First-principles data

crystal & space group & system & method & remark & substitution energy [eV] \\
\hline
Cu2HgSnS4 & I-42m & Zn substituting for Hg, 1 in 4 & r2SCAN & - & -1.4 \\
Pb$_{2}$ZrNbO$_{6}$ & R3m & gallium atom occupying a lead lattice site (GaPb) (site 1 of 2), 1 in 8 & optB88-vdW & doubtful: it includes the strain energy of another functional's geometry & -0.7 \\
Zn$_{2}$Si$_{2}$P$_{3}$As & C2 & tellurium atom occupying an arsenic lattice site (TeAs), 1 in 4 & WC & doubtful: it includes the strain energy of another functional's geometry & 1.2 \\
Ta$_{2}$Co & I4/mcm & palladium atom occupying a cobalt lattice site (PdCo), 1 in 8 & PET-OMat-S (machine-learned potential) & - & 0.4 \\
V$_{2}$Mn$_{3}$CoSi$_{2}$ & R3m & platinum atom occupying a cobalt lattice site (Pt$_\text{Co}$), 1 in 4 & r2SCAN+rVV10 & - & 0.4 \\
CaAu$_{4}$Al$_{8}$Si & P4mm & platinum atom occupying a gold lattice site (PtAu) (site 4 of 4), 1 in 8 & AM05 & doubtful: it includes the strain energy of another functional's geometry & -1.0 \\
LaGaAl & P6$_{3}$/mmc & lead atom occupying a gallium lattice site (PbGa), 1 in 8 & MS-PBEl & doubtful: it includes the strain energy of another functional's geometry & 0.3 \\
CdIn$_{2}$O$_{4}$ & I4$_{1}$/amd & sodium atom occupying a cadmium lattice site (NaCd), 1 in 4 & BLYP & doubtful: it includes the strain energy of another functional's geometry & 0.6 \\
ilmenite-type ZnGeO$_{3}$ & - & palladium atom occupying a zinc lattice site (PdZn), 1 in 8 & HSE06 & doubtful: it includes the strain energy of another functional's geometry & 3.2 \\
BaV$_{2}$O$_{6}$ & C2/m & fluorine atom occupying an oxygen lattice site (F$_\text{O}$) (site 2 of 3), 1 in 36 & r2SCAN & - & -0.3 \\
epsilon-FeSi & P213 & Cd substituting for Fe, 1 in 32 & HSE06 & - & 3.7 \\
Ga$_{2}$Al$_{3}$As$_{2}$Sb$_{3}$ & R3m & tin atom occupying an aluminum lattice site (SnAl) (next to 3 As and 1 Sb), 1 in 12 & HSE06 & - & 1.4 \\
Ta$_{4}$ZnC$_{2}$P & P$\bar{6}$m2 & indium atom occupying a zinc lattice site (InZn), 1 in 4 & PET-OMat-S (machine-learned potential) & - & -0.2 \\
LaAlGe & P63/mmc & Zr substituting for La (site 1 of 2), 1 in 12 & r2SCAN & - & 1.7 \\
Al$_{2}$SiO$_{5}$ & Pnnm & mercury atom occupying an aluminum lattice site (HgAl) (5-fold site), 1 in 8 & PBEsol & - & 9.3 \\
Sc$_{2}$AsSb & P4/mmm & selenium atom occupying an arsenic lattice site (SeAs), 1 in 8 & LDA & - & -1.1 \\